formula, space group, case, method, remark, result
one Co interstitial in carbon-doped oxide (SiCOH) with a methyl-to-Si ratio of 1/3, -, "charge +2, mean over cells' lowest sites", DFT (r2SCAN), the glass is a bond-switching model, Bader charge of Co 1.42 e; net spin moment 3 μB
rhodium aluminide, Pm-3m, point defect Co_Al, DFT (r2SCAN), -, Bader charge of Co 0.42 e; magnetic moment of Co 2.05 μB; relaxation volume -0.2 Å³; shortest Co-Rh distance 2.61 Å; shortest Co-Al distance 2.94 Å